{"formula": "isolated neutral Zr–Ba atom pair", "case": "lowest electronic state found, unrestricted calculation", "xc": "scalar-relativistic r2SCAN", "⟨S²⟩ at 0.35 Å": 0.00, "⟨S²⟩ at 0.4 Å": 0.00, "⟨S²⟩ at 0.45 Å": 2.00, "⟨S²⟩ at 0.5 Å": 6.01, "⟨S²⟩ at 0.6 Å": 0.00, "⟨S²⟩ at 0.7 Å": 2.31}
{"formula": "Ru(0001) (clean surface)", "case": "reaction Ru(C6H6)(chd) → Ru(chd)* + C6H6* (Ru(C6H6)(chd) = (benzene)(1,3-cyclohexadiene)ruthenium) at a full inhibitor layer of butanethiol (bound by BuSH → C4H9S* + ½ H2; 5.7 per nm²), less one molecule per cell,, in-plane cell area 1.57 nm²", "xc": "optB88-vdW//r2SCAN+rVV10", "remark": "not checked against measurements; a structure isn't fully relaxed; from a constrained structure, not a true saddle; the true top may be higher", "ΔE_TS (vs. separated reactants) [eV]": 1.18, "barrier height measured from the adsorbed state [eV]": 2.02, "ΔE_TS = E_TS(with inhibitor) − E_TS(without inhibitor), best site on each surface [eV]": 3.56}
{"formula": "triply O-backbonded Ge dangling bond near the interface of nitrogen-incorporated GeO2 on Ge(001)", "case": "5.1 Å into the amorphous GeO2 from interface 1, total charge 0, reaction: Ge• + H2 → Ge-H + H", "xc": "HISS", "remark": "one path at one site in one model; the end was held apart, and is no minimum; not checked against measurements", "E_FS − E(DB⁰) − E(H2, gas) [eV]": 0.91}
{"formula": "m-HfO2", "case": "Sn_{Hf}–v_{O} complex, O site with 3 Hf ligands, mean bond length 2.08 Å, net spin moment 0 μB when the charge is +2 and 1 μB when it is +1, metastable geometry at charge +1", "xc": "hybrid DFT (HSE06)", "remark": "one charge is never the lowest (negative U); such values missed their lab check", "PL FWHM (0 K, electron capture, initial charge +2) [eV]": 0.49}
{"formula": "ligand redistribution MoO2Cl2(g) + Al(CH3)3(g) → MoO2(CH3)Cl(g) + Al(CH3)2Cl(g)", "xc": "transition-state theory with Eckart tunneling on ωB97M-V//ωB97X-D3(BJ)", "remark": "not checked against measurements; overstated, as the saddle lies below the reactants", "common logarithm of the limiting high-pressure reaction probability per collision at 100 °C": -1.7, "common logarithm of the limiting high-pressure reaction probability per collision at 200 °C": -2.5, "common logarithm of the limiting high-pressure reaction probability per collision at 300 °C": -3.1, "common logarithm of the limiting high-pressure reaction probability per collision at 400 °C": -3.4}
{"formula": "L21 Au2ZrIn", "case": "r2SCAN-relaxed structure", "xc": "LAK + Boltzmann transport with a constant relaxation time", "remark": "the same calculation in r2SCAN missed its lab check on Hall coefficients for a constant mean free path", "initial slope dρ_H/dB of the ordinary Hall resistivity at 295 K (negative if electron-like) [×10⁻¹⁰ m³/C]": -4.29}
{"formula": "gaseous NClBr", "case": "name: bromochloronitrogen", "xc": "ωB97X-D3(BJ)", "Hirshfeld partial charge on nitrogen [e]": -0.11, "Hirshfeld partial charge on chlorine [e]": 0.05, "Hirshfeld partial charge on bromine [e]": 0.06, "Hirshfeld atomic spin population of nitrogen": 0.70, "Hirshfeld atomic spin population of chlorine": 0.17, "Hirshfeld atomic spin population of bromine": 0.13}
{"formula": "beta-Si3N4", "sg": "P6_3/m", "case": "C_{Si}–Hf_{Si} complex, charge -1, C1 but nearly Cs symmetry, atom: the defect's C, with 3 N as neighbours", "xc": "DFT (r2SCAN)", "highest single-atom vibrational wavenumber with all other atoms frozen [cm⁻¹]": 1040, "single-atom vibrational frequency along the axis of intermediate stiffness with all other atoms frozen [cm⁻¹]": 852, "Einstein-oscillator wavenumber ν̃_E for one atom vibrating along its axis of smallest force constant in an otherwise rigid lattice [cm⁻¹]": 433}
{"formula": "amorphous InGaZnO4 with 6.9 OH per nm²", "case": "Cl atom (in Cl4HOSi2; bonded to Si; one of 4 alike) of the adsorbed product of the step O-Si(SiCl3)Cl2* + H2O → O-Si(SiCl3)Cl(OH)* + HCl (earlier: Si2Cl6 binds at O-H and loses Cl as HCl; SiCl3 = trichlorosilyl), coverage 0.86 per nm²", "xc": "r2SCAN ΔSCF on r2SCAN+rVV10 geometries", "remark": "its lab check passed, but had no case like this; one small patch, and a learned potential made the glass; the surface is metastable, as it has a lower form; the product may have lower forms", "E_B(Cl 2p3/2) (adsorbate-free surface E_vac = 0, calibrated to one experimental line) [eV]": 205.15}
{"formula": "non-crystalline In–Ga–Zn oxide with [In]:[Ga]:[Zn] = 2:1:3", "case": "In atom (bonded to 6 O; 3.59 Å from the defect) at interstitial H (charge -1; as H on metal; nearest metals Zn at 1.7 Å, In at 2.0 Å, Zn at 3.0 Å, In at 3.0 Å and Zn at 3.5 Å)", "xc": "HSE06 on r2SCAN geometries", "remark": "such values missed their lab check, which had only other elements; a learned potential made the glass; usually not the lowest form at this charge", "¹¹⁵In NMR quadrupolar coupling parameter C_Q [MHz]": 110}
{"formula": "Cu(111) (clean surface)", "case": "isopropoxodimethylaluminium adsorbed on a full inhibitor layer of acetic acid (bound by AcOH → C2H3O2* + ½ H2; 6.7 per nm²), less one molecule per cell,, in-plane cell area 1.48 nm²", "xc": "rev-vdW-DF2//r2SCAN+rVV10", "remark": "not checked against measurements", "molecular adsorption energy (negative if bound) [eV]": -0.97}
{"formula": "SiO2 (amorphous, OH surface density 4.1/nm²)", "case": "etch step (*O)2Si(OH)2 + H2O(g) → (*O)Si(OH)3 + *OH (H2O breaking the Si-O back bond, with a neighbouring group of the surface as the proton's relay; once the site has reacted with 1 H2O), Si site with initial Si-O bond lengths of 1.61, 1.63, 1.63 and 1.63 Å, cleavage of the 1.63 Å bond, 1.45 nm² surface cell", "xc": "transition-state theory on HSE06-D3(BJ)//r2SCAN+rVV10 with a CCSD(T) cluster correction", "remark": "r2SCAN+rVV10 missed its lab check on barriers; one patch of a glass that a learned potential made; one site of one small amorphous model; the surface is metastable, as it has a lower form", "log10 of the elementary-step rate per free surface site in s⁻¹ from the gas at p = 1 Torr and T = 25 °C": -22.4, "log10 of the elementary-step rate per free surface site in s⁻¹ from the gas at p = 1 Torr and T = 250 °C": -12.4, "log10 of the elementary-step rate per free surface site in s⁻¹ from the gas at p = 1 Torr and T = 600 °C": -7.0, "log10 of the elementary-step rate constant in s⁻¹ from the adsorbed state at T = 25 °C": -22.2, "log10 of the elementary-step rate constant in s⁻¹ from the adsorbed state at T = 250 °C": -7.8, "log10 of the elementary-step rate constant in s⁻¹ from the adsorbed state at T = 600 °C": -0.2}